{"compound": "Zr2GeAs3", "space_group": "P-4m2", "method": "r²SCAN", "unit-cell parameter a [Å]": 3.716, "unit-cell edge length c [Å]": 8.278, "density ρ [g/cm3]": 6.970, "average distance from each atom to its closest neighbor [Å]": 2.738}
{"compound": "Nb2V3Ru3", "space_group": "Cmmm", "method": "r²SCAN", "unit-cell parameter a [Å]": 6.168, "unit-cell parameter b [Å]": 8.667, "unit-cell edge length c [Å]": 4.346, "density ρ [g/cm3]": 9.175, "average distance from each atom to its closest neighbor [Å]": 2.648}
{"compound": "Ta2Ir5Co", "space_group": "Amm2", "system": "(001) in-plane biaxial strain of -0.5%", "method": "r²SCAN", "unit-cell parameter a [Å]": 4.395, "unit-cell parameter b [Å]": 5.483, "unit-cell edge length c [Å]": 9.537, "density ρ [g/cm3]": 19.97, "average distance from each atom to its closest neighbor [Å]": 2.682, "shortest Co–X distance (X in the first shell) [Å]": 2.669}
{"compound": "Ba2CoB2O6", "space_group": "R-3m", "method": "r²SCAN", "unit-cell parameter a [Å]": 5.366, "unit-cell edge length c [Å]": 16.41, "density ρ [g/cm3]": 5.492, "average distance from each atom to its closest neighbor [Å]": 1.701, "shortest B–X distance (X in the first shell) [Å]": 1.387, "first-shell B bond distance (max.) [Å]": 1.387}